First-principles data

At the DFT-r2SCAN level, rhombohedral La2Pd (#166) (remark: doubtful: it relaxed to a cell whose proportions differ from the given one's by over 8%) shows a formation energy of -0.48 eV/atom.
According to DFT-PBEsol, rhombohedral SbNiH6 (#148) (under 3 GPa pressure) has a volume of 8.3 Å³/atom.
At the TM level, monoclinic MgAg5 (#12) shows a density of states within about 0.2 eV of the Fermi level of 0.272 states/eV per atom.
At the mBJ level, tetragonal AsTaO4 (#115) (remark: doubtful) shows an electron effective mass of 1.11 m_e.